Calculated properties

We ran LDA on Pb(In) (site 1 of 2) in Mg₁₂AuIn₃ (space group P4/mmm, tetragonal) (sublattice concentration 1/6) and found that its density of states within about 0.4 eV of the Fermi level is 0.420 states/eV per atom. We ran HSE on Mg(Si) in Co₂AlSi₂ (space group P3̄m1, trigonal) (with 8.33% magnesium) and found that its density of states within about 0.4 eV of the Fermi level is 0.293 states/eV per atom. We ran SOGGA on LaRh₃ (space group C2/m, monoclinic) and found that its density of states within about 0.4 eV of the Fermi level is 1.034 states/eV per atom. We ran r²SCAN on a neutral In vacancy (next to 1 Ge and 2 In) in Ba3In4Ge2 (space group C2/m) (27-atom cell) and found that its density of states within about 0.4 eV of the Fermi level is 0.338 states/eV per atom. We ran GGA-PBEsol on Be(Al) in L12 Pt₃Al (sublattice concentration 1/8) and found that its density of states within about 0.4 eV of the Fermi level is 0.613 states/eV per atom. When SrPtSb (space group P6̄m2, hexagonal) is calculated with GGA-PBEsol (remark: doubtful), the density of states within about 0.4 eV of the Fermi level is 0.472 states/eV per atom. When Mo(Ti) in ZrTiAs₂ (space group P6₃mc, hexagonal) (sublattice concentration 1/8) is calculated with r²SCAN, the density of states within about 0.4 eV of the Fermi level is 0.456 states/eV per atom. We ran HSE on La3PdAl3Si2 (space group P31m) and found that its density of states within about 0.4 eV of the Fermi level is 0.383 states/eV per atom. We ran GGA-PBEsol on Zn substituting for Mg in Ca2MgPt4Al3 (space group P-4m2) (1 in 4) and found that its density of states within about 0.4 eV of the Fermi level is 0.419 states/eV per atom. When Va(Ca)⁰ (next to 6 Sn) in CaGaSn (space group P6₃/mmc, hexagonal) (36-atom supercell) is calculated with OFR2, the density of states within about 0.4 eV of the Fermi level is 0.168 states/eV per atom. When Cd(Sn) in WNi₉Sn₂ (space group P4/mmm, tetragonal) (sublattice concentration 1/8) is calculated with HSE03, the density of states within about 0.4 eV of the Fermi level is 0.556 states/eV per atom. We ran optPBE-vdW on Zn(Ge) in Nb₂BGe (space group P6₃/mmc, hexagonal) (sublattice concentration 1/8) and found that its density of states within about 0.4 eV of the Fermi level is 0.471 states/eV per atom. We ran r²SCAN+rVV10 on Fe4Pt3Ni9 (space group Cmmm) and found that its density of states within about 0.4 eV of the Fermi level is 0.616 states/eV per atom, its spin polarisation near the Fermi level is -58.72 % and its largest spin moment on one atom is 3.349 μB. We ran r²SCAN-L on In(Zr) in Zr₂Si (space group I4/mcm, tetragonal) (sublattice concentration 1/16) and found that its density of states within about 0.4 eV of the Fermi level is 0.620 states/eV per atom. We ran MS-PBEl on Na(Ga) in β-CoGa (sublattice concentration 1/16) and found that its density of states within about 0.4 eV of the Fermi level is 0.424 states/eV per atom. When HfZr₅Al₆ (space group Imm2, orthorhombic) (closely spaced dopants) is calculated with BEEF-vdW, the density of states within about 0.4 eV of the Fermi level is 0.786 states/eV per atom. When In substituting for Sn (site 1 of 3) in AuSn4Sb3 (space group Pmn21) (1 in 16) is calculated with r²SCAN, the density of states within about 0.4 eV of the Fermi level is 0.214 states/eV per atom. We ran GGA-PBEsol on Pdᵢ⁰ in PdSbF₆ (space group Fm3̄m, cubic) (32-atom supercell) and found that its density of states within about 0.4 eV of the Fermi level is 0.749 states/eV per atom. When P(N) (site 3 of 5) in Ga₅AlN₅As (space group Cm, monoclinic) (sublattice concentration 1/15) is calculated with HSE, the density of states within about 0.4 eV of the Fermi level is 0.027 states/eV per atom. We ran r²SCAN+SOC on Nb(Ti) in MgTiPt₆ (space group P4/mmm, tetragonal) (sublattice concentration 1/4) and found that its density of states within about 0.4 eV of the Fermi level is 0.542 states/eV per atom. When Ga5AlN3As3 (space group P31m) is calculated with N12, the density of states within about 0.4 eV of the Fermi level is 0.122 states/eV per atom. We ran vdW-DF2 on Sc6Se5S (space group C2/m) and found that its density of states within about 0.4 eV of the Fermi level is 0.371 states/eV per atom. When Co(Pt) in MgPtIn₄ (space group I4/mcm, tetragonal) (sublattice concentration 1/4) is calculated with GGA-PBEsol, the density of states within about 0.4 eV of the Fermi level is 0.457 states/eV per atom. We ran HISS on As substituting for Ge in GaGe2Bi (space group I-42d) (1 in 16) and found that its density of states within about 0.4 eV of the Fermi level is 0.143 states/eV per atom.